Computed values

formula; space group; system; method; remark; result
Pca2₁ HfO2 with 12.5% Ce on the cation sites; -; coherent with the (001) plane of the polar phase at +2% biaxial strain, in its own most stable orientation, one SQS supercell (Hf28Ce4O64); GGA-PBEsol; not checked against measurements; theoretical band gap (counting any defect levels) 1.96 eV
amorphous In-Ga-Zn-O (In:Ga:Zn = 1:1:2); -; "O atom (bonded to 2 In and 2 Zn; 3.33 Å from the defect) at an O vacancy (charge +2; the missing O was bonded to 4 Zn; nearest metals Zn at 2.2 Å, Zn at 2.5 Å, Zn at 2.6 Å, Ga at 3.3 Å and Ga at 3.6 Å)"; r2SCAN meta-GGA; "not checked against measurements; a learned potential made the glass; without the cell's charged background, about 0.2 eV higher per unit of positive charge; with the core hole its sign may differ"; "initial-state O 1s binding-energy shift (relative to its element's mean in the defect-free film) -0.10 eV; initial-state O 1s binding-energy shift (relative to the same atom without the defect) -0.21 eV"
(Be, Ti)-codoped w-AlN with Be on 4.17% and Ti on 4.17% of cation sites; -; 0 GPa, one Al44Be2Ti2N48 quasirandom supercell, lowest of the unconstrained ferroelectric switching paths found, 48 formula units; GGA-PBEsol; not checked against measurements; switching barrier 81.6 meV per formula unit
the reaction CH3O* → CH3* + O* on Mo/Si-terminated tetragonal MoSi2(110); -; -; harmonic transition-state theory on r2SCAN+rVV10//rev-vdW-DF2; the same calculation in rev-vdW-DF2 missed its lab check on barriers; "log10 of the forward rate constant in s⁻¹ (200 °C) -0.4; log10 of the forward rate constant in s⁻¹ (300 °C) 1.8; log10 of the forward rate constant in s⁻¹ (400 °C) 3.4; log10 of the backward rate constant in s⁻¹ (300 °C, per site at unit coverages) -5.5"
dimolybdenum nitride; I41/amd, tetragonal; Os incorporated on the N sublattice; r2SCAN meta-GGA; -; "Bader charge of Os -1.09 e; magnetic moment of Os 0 μB; relaxation volume 18.4 Å³; shortest Os-Mo distance 2.29 Å; shortest Os-N distance 2.74 Å"
unpassivated, adsorbate-free Ge(001) surface, 2×1; -; neutral N atom on Ge's site, 1.28 nm² simulation cell; RPBE//r2SCAN+rVV10; r2SCAN+rVV10 missed its lab check; "segregation energy from the ninth atomic layer to the top atomic layer (negative if favourable) -1.60 eV; segregation energy from the ninth atomic layer to the second atomic layer (negative if favourable) -0.92 eV; segregation energy from the ninth atomic layer to the third atomic layer (under a dimer row) (negative if favourable) -1.12 eV; segregation energy from the ninth atomic layer to the fourth atomic layer (between the dimer rows) (negative if favourable) 0.04 eV; segregation energy from the ninth atomic layer to the fourth atomic layer (under a dimer row) (negative if favourable) -0.78 eV; segregation energy from the ninth atomic layer to the sixth atomic layer (negative if favourable) -0.11 eV"
the aqueous cleavage of the Sn-O bond of SnF3-OSn(OH)3 (a cluster model of SnO2) by HF with H3O⁺; -; 3 further explicit waters, etchant at 1 mol/L, its parts already together, a path on which the metal first binds the new group; ωB97M-V/C-PCM//B3LYP-D4; "this method missed its lab check; includes the metal's uptake of water; the metal may hold too few waters; forms with a further bridge, which can be much lower, were left out"; "Gibbs energy of the reactant complex relative to the separated reactants (25 °C) -172.1 kJ/mol; Gibbs energy of the first transition state relative to the separated reactants (Sn-F forms and H transfer, 25 °C) -125.0 kJ/mol; Gibbs energy of the intermediate relative to the separated reactants (with the bond whole and a new group other than water on the metal, 25 °C) -199.3 kJ/mol; Gibbs energy of the second transition state relative to the separated reactants (Sn-O breaks, 25 °C) -150.2 kJ/mol"
freestanding (110)-oriented tetragonal Hf0.5Zr0.5O2 (P42/nmc) thin film with a thickness of 6 cation layers; -; Miller indices referred to a 3.6 × 3.6 × 5.2 Å cell, alternating Hf and Zr planes, 2 HCl adsorbed per 26 Å² cell on each surface; PBEsol on r2SCAN+rVV10 geometries; "not checked against measurements; the bare film is only metastable; it may have no barrier to the lower form; only metastable"; energy change from the bare film (per HCl taken up, negative if favorable) -1.547 eV
amorphous BN with sp² bonding; -; reaction B-N + H2S → B-SH + H-N of one molecule with one B-N bond, scission of a representative 1.42 Å bond, with 3 N around the attacked boron and 3 B around the leaving nitrogen, whose other bonds lie 102° and 115° from it; r2SCAN+rVV10; the glass is a bond-switching model; zero-point correction to the energy of the molecule beside the bond before it reacts (relative to the free gas and the empty glass) 0.10 eV
gaseous Ir(CH3O)(acac)2; -; acac: acetylacetonate; ωB97X-D3(BJ); -; dipole moment 3.73 D
CH3CH2CH2CH* → CH3CH2CH2C* + H* on Pt(111); -; -; rev-vdW-DF2; this method missed its lab check; activation barrier from the adsorbed reactant 0.18 eV
elementary step SiCl3(ads) → SiCl2(ads) + Cl(ads) on SiCl-precovered (5.7 nm⁻²) δ-Ni2Si(100) with Ni termination, indexed in the b < a < c setting; -; periodic surface cell of 1.05 square nanometres; RPBE//rev-vdW-DF2; "not checked against measurements; the layer rearranges into a higher form than its reference, and a lower one may exist"; reaction energy (each species adsorbed separately) -0.81 eV
amorphous In-Zn mixed oxide with a molar In-to-Zn ratio of 5:1; -; "O atom (of a hydroxyl; neighbours Zn at 2.04 Å (which has 5 O), In at 2.23 Å (5 O), In at 2.36 Å (6 O); H at 0.992 Å; 0.99 Å from the defect) at interstitial H (charge +1; as a hydroxyl; nearest metals Zn at 2.4 Å, In at 2.6 Å, Zn at 2.7 Å, In at 2.7 Å and In at 2.8 Å)"; r2SCAN ΔSCF; "a learned potential made the glass; without the cell's charged background, about 0.2 eV higher per unit of positive charge"; core-level O 1s binding-energy shift (relative to its element's mean in the defect-free film) 1.56 eV
amorphous In-Ga oxide (In:Ga = 1:5); -; Ga atom (bonded to 4 O at 1.81 to 1.88 Å), defect-free, quenched sample 3; r2SCAN meta-GGA; "such values missed their lab check; a learned potential made the glass; the sign means little, as η is near 1"; "quadrupole coupling C_Q of ⁷¹Ga -15.4 MHz; field-gradient asymmetry η 0.92"
adsorbate-free anatase TiO2(101); -; ordered monolayer of the thiol C7H8S (R-SH → RS* + H*, R = benzyl, H* on a surface anion), areal density 5.17 nm⁻², 2-molecule supercell; BEEF-vdW on rev-vdW-DF2 geometries; "this kind of calculation missed its lab check; such changes were mostly too negative; protons moved, so the layer isn't quite the equation's product"; change in work function on coating (the step in the vacuum level, with no band bending) -1.19 eV
the aqueous oxidation of the Si-H bond of SiH2(GeH3)-H (a cluster model of SiGe) by ClO⁻; -; 3 further explicit waters, etchant at 1 mol/L, multistep oxidation; ωB97M-V/SMD//B3LYP-D4; this method missed its lab check; "electronic energy of the reactant complex relative to the separated reactants -21.7 kJ/mol; electronic energy of the first transition state relative to the separated reactants (Si-O forms) -18.7 kJ/mol; electronic energy of the intermediate relative to the separated reactants (adduct) -21.7 kJ/mol; electronic energy of the second transition state relative to the separated reactants (H-O forms, Si-H breaks and O-Cl breaks) 45.1 kJ/mol; electronic energy of the product complex relative to the separated reactants -443.6 kJ/mol"
Ga2O3 with an amorphous structure; -; reaction Ga-O + H2 → Ga-H + H-O of one molecule with one Ga-O bond, scission of a representative 1.84 Å bond, with 5 O around the attacked gallium and 3 Ga around the leaving oxygen, whose other bonds lie 99° and 129° from it; r2SCAN+rVV10; "this method missed its lab check on reaction energies; a learned potential made the glass; the search is unsure in glasses with a metal; reducing the cations instead may be far more favourable; the attacked bond doesn't fully break"; reaction energy (from the free gas and the empty glass, negative if favourable) 0.93 eV
Al7BN8; Cm; Cr on Al's site, an ordered alloy, on the 4b site with 4 N neighbours at a mean 1.90 Å, with the pure elements as reservoirs; HSE06 hybrid DFT; "a hybrid suits this metal reservoir poorly; not checked against measurements"; "formation energy with Fermi level at valence band top (charge -1) 6.09 eV; formation energy with Fermi level at valence band top (charge -2) 10.57 eV"
Ti diffusion along the fcc Al Σ3[1-10](111) STGB; -; -; GGA-PBEsol; the same calculation in r2SCAN missed its lab check; "energy of the substitutional Ti above the most stable state of Ti there 0.00 eV; energy of the pair of substitutional Ti and a vacancy on Al sites above the most stable state of Ti there 0.62 eV"
polar orthorhombic (Pca21) Hf0.25Zr0.75O2 with Ca on 6.25% of the cation sites and compensating vacancies on 3.12% of the O sites; -; 0 GPa, Zr23Hf7Ca2O62 quasirandom supercell, single configuration; DFT-LDA; -; "mean static permittivity (at fixed strain) 24.0; static permittivity along the long axis a (at fixed strain) 20.6; static permittivity along b (at fixed strain) 24.6; static permittivity along the polar axis c (at fixed strain) 26.8"
amorphous In-Ga-Zn-O (In:Ga:Zn = 2:1:1); -; "O atom (bonded to 1 In and 2 Ga; 3.66 Å from the defect) at an O vacancy with one H 3.7 Å away (charge -1; as H on metal; the missing O was bonded to 1 In, 1 Ga and 1 Zn; the metals nearest to the vacant site are In at 2.2 Å, In at 2.6 Å, Ga at 3.3 Å, Zn at 3.6 Å and Ga at 3.8 Å)"; HSE06 on r2SCAN geometries; "such values missed their lab check; a learned potential made the glass; it may ionize in a larger cell; metals trap two of the electrons, and in HSE06 such forms are almost never as stable as charge +1; includes a lasting rearrangement of the glass"; quadrupole coupling C_Q of ¹⁷O 5.73 MHz
hydrogen-covered Si(001) (2×1 reconstruction, lateral strain −3.0%); -; neutral In atom on Si's site, computational cell spanning 2.22 nm^2; r2SCAN+rVV10; -; "change in the cell's outward dipole (with In in the top atomic layer, from the slab with In in the ninth atomic layer) -0.12 e Å; change in the cell's outward dipole (with In in the second atomic layer, from the slab with In in the ninth atomic layer) 0.03 e Å; change in the cell's outward dipole (with In in the third atomic layer (between the dimer rows), from the slab with In in the ninth atomic layer) -0.07 e Å; change in the cell's outward dipole (with In in the third atomic layer (under a dimer row), from the slab with In in the ninth atomic layer) -0.16 e Å; change in the cell's outward dipole (with In in the fourth atomic layer (between the dimer rows), from the slab with In in the ninth atomic layer) 0.09 e Å; change in the cell's outward dipole (with In in the fourth atomic layer (under a dimer row), from the slab with In in the ninth atomic layer) -0.01 e Å"
ionization equilibrium [Sn(C3H3O4)(H2O)3]⁺ ⇌ H⁺ + [Sn(C3H2O4)(H2O)2] + H2O in aqueous media; -; ligand, in any protonation state: malonate; ωB97M-V/C-PCM//B3LYP-D4 with no outer waters and a literature proton hydration energy; the same calculation in ωB97M-V/SMD missed its lab check; pKa at 25 °C -4.8
bilayer of PtSSe (S-Pt-Se from the bottom) on PtSSe (Se-Pt-S from the bottom) in AcB BcA stacking; -; sites labeled bottom to top, uppercase for anions and lowercase for cations; rev-vdW-DF2; "not checked against measurements; sensitive to the choice of valence shells"; "energy relative to AcB CaB stacking 128.44 meV per unit cell; interlayer spacing between the facing atomic planes 3.613 Å"
NiSi(010) surface step CH3CH(CH2)NCHCH(ad) → CH3C(CH2)NCHCH(ad) + H(ad) (Ni/Si-terminated, cell edges b < a < c); -; -; harmonic transition-state theory on optB88-vdW//rev-vdW-DF2; the same calculation in rev-vdW-DF2 missed its lab check on barriers; "log10 of the forward rate constant in s⁻¹ (200 °C) 5.2; log10 of the forward rate constant in s⁻¹ (300 °C) 6.6; log10 of the forward rate constant in s⁻¹ (400 °C) 7.6; log10 of the backward rate constant in s⁻¹ (300 °C, per site at unit coverages) 6.6"
amorphous Si2N2O with 1.7 NH2, 3.4 OH and 3.4 NH per nm²; -; "surface N atom (bonded to H and 3 Si; donating an H bond to O; 2.1 Å below the adsorbate-free surface's top heavy atom) beside intact adsorbed AlCl3, coverage 0.85 per nm²"; HSE06 ΔSCF on r2SCAN+rVV10 geometries; "its lab check passed, but had no case like this; one small patch, and a learned potential made the glass; the surface is metastable, as it has a lower form; a bond of the surface opens"; "core-level N 1s binding energy (from the vacuum level of the adsorbate-free surface, calibrated to one measured line) 404.03 eV; core-level N 1s binding-energy shift (relative to the substrate's own line) 1.77 eV"
amorphous In-Ga-Zn oxide (In:Ga:Zn = 1:4:1); -; "O atom (bonded to 3 Ga; 3.96 Å from the defect) at interstitial H (charge -1; as a hydroxyl; nearest metals Ga at 2.2 Å, Ga at 2.7 Å, Ga at 2.7 Å, Ga at 2.8 Å and In at 3.0 Å)"; r2SCAN meta-GGA; "such values missed their lab check; a learned potential made the glass; metals trap two of the electrons, and in HSE06 such forms are almost never as stable as charge +1; includes a lasting rearrangement of the glass"; "quadrupole coupling C_Q of ¹⁷O 6.19 MHz; field-gradient asymmetry η 0.19"
cation-deficient wurtzite ZnO with 4.17% of cation sites vacant to compensate Si on 4.17% of cation sites; -; 0 GPa, one Zn44Si2O48 quasirandom supercell, lowest of the unconstrained ferroelectric switching paths found, 48 formula units; r2SCAN+rVV10; not checked against measurements; switching barrier 41.1 meV per formula unit
N vacancy near the SiO2/polar-GaN interfaces; -; 0.7 Å into the GaN from interface 2, the N face, (000-1), of GaN against SiO2, at a site bonded to 3 Ga + 1 Si, Fermi level at the VBM of GaN, against N2 molecules; HISS; "one site in one model; not checked against measurements"; "formation energy (charge 0) 4.82 eV; formation energy (charge -1) 8.12 eV"
a CuInP2S6-type monolayer of CuAlP2Se6; -; uniform polarization reversal at fixed lattice; HSE06 on r2SCAN+rVV10 geometries; "not checked against measurements; rough at this method's coarser settings; not at this method's own saddle"; switching barrier 50.44 meV per 10-atom cell
Mg cluster with 2 atoms on Ir(111); -; lowest-energy isomer identified, without surface reaction; GGA-PBEsol; the same calculation in r2SCAN+rVV10 missed its lab check; "binding energy per atom against isolated adatoms (positive if bound) -0.10 eV; energy to detach one atom as an isolated adatom -0.21 eV; energy per atom relative to the bulk metal -1.00 eV; binding energy per atom against free atoms (positive if bound) 2.71 eV"
LaF3(0001) slab; -; ligand transfer F* + NbCl5 → Cl* + NbFCl4, which hands Cl to a top La atom (originally bonded to 9 F), in-plane supercell area: 1.33 nm2; transition-state theory on r2SCAN+rVV10; "this method missed its lab check on barriers; a higher saddle may lie on the way; a lower path may exist; the products lie above the transition state"; "log10 of the rate constant of crossing the barrier in s⁻¹ (from the adsorbed state, 150 °C) 1.1; log10 of the rate constant of crossing the barrier in s⁻¹ (from the adsorbed state, 250 °C) 3.1; log10 of the rate constant of crossing the barrier in s⁻¹ (from the adsorbed state, 350 °C) 4.5"